With hybrid DFT (HSE06), we obtain for a vacancy of Ti next to interstitial H in anatase TiO2 (space group I41/amd) (in its lowest form at each charge) (remark: an unsure charge correction; not checked against measurements) a shift of the defect formation energy on +1.5% hydrostatic volume change, q = -3, Fermi level pinned at the valence band maximum of -92 meV, a ΔE_form (+2% biaxial strain, (001) plane, q = -3, E_F at VBM) of -582 meV and a change in defect formation energy at +1% strain under uniaxial stress along [100] for charge state -3, most favorable orientation, Fermi level at the VBM of -105 meV.